Computed values

Calculations on the reaction Zr* + 4 F* + 4 H2(g) → Zr vacancy + ZrH4(g) + 4 HF(g) at a top Zr atom (originally bonded to 6 F) on beta-ZrF₄ (100) (periodic surface cell, 1.54 nm² in area) with HSE06-D3(BJ)//r2SCAN+rVV10 (remark: r2SCAN+rVV10 missed its lab check on which materials etch) yield an overall reaction energy per atom removed of 12.04 eV.
Calculations on the reaction La* + 3 F* + 2 Zn(C2H5)2(g) → La vacancy + LaF(C2H5)2(g) + 2 ZnF(C2H5)(g) at a top La atom (originally bonded to 9 F) on LaF₃(0001) slab (periodic surface cell, 1.33 nm² in area) with ωB97M-V//r2SCAN+rVV10 (remark: r2SCAN+rVV10 missed its lab check on which materials etch) yield an overall reaction energy per atom removed of 9.55 eV.
Calculations on the reaction Al* + 3 F* + HCl(g) → Al vacancy + AlF2Cl(g) + HF(g) at a top Al atom (originally bonded to 5 F) on α-AlF3(01-12) at its fivefold site (1.92 nm² cell) with r2SCAN+rVV10 (remark: this method missed its lab check on which materials etch) yield an overall reaction energy per atom removed of 5.91 eV.
With HSE06-D3(BJ)//r2SCAN+rVV10, we obtain for the etch reaction GaF3(s) + Hacac(g) → GaF2(acac)(g) + HF(g) of solid GaF₃ [R-3c] (remark: only r2SCAN+rVV10 has a lab check's verdict) an overall reaction energy per atom removed of 1.46 eV.
Calculations on the reaction Hf* + 4 Cl* + 2 NMe3(g) → Hf vacancy + HfCl4(NMe3)2(g) at a top Hf atom (originally bonded to 4 O and 3 Cl) on chlorinated m-HfO₂(-111), Cl areal density 9.2 × 10¹⁴ cm⁻² (periodic surface cell, 1.31 nm² in area) with RPBE//r2SCAN+rVV10 (remark: not checked against measurements; includes the strain of a crowded layer; may include a rearrangement of the surface) yield an overall reaction energy per atom removed of -2.78 eV.
Calculations on the etch reaction Rh(s) + 3 Hhfac(g) → Rh(hfac)3(g) + 1.5 H2(g) of Rh(s) [Fm-3m] with rev-vdW-DF2//r2SCAN+rVV10 (remark: only r2SCAN+rVV10 has a lab check's verdict) yield an overall reaction energy per atom removed of 0.48 eV.
Calculations on the etch reaction ZnO(s) + 2 CH3OH(g) → Zn(OCH3)2(g) + H2O(g) of bulk ZnO [P63mc] with HSE06-D3(BJ)//r2SCAN+rVV10 (remark: only r2SCAN+rVV10 has a lab check's verdict) yield an overall reaction energy per atom removed of 2.21 eV.
With r2SCAN+rVV10, we obtain for the etch reaction NiCl2(s) + 2 CH3CN(g) → NiCl2(CH3CN)2(g) of solid NiCl₂ [R-3m] (remark: another spin state is close in energy) an overall reaction energy per atom removed of 0.83 eV.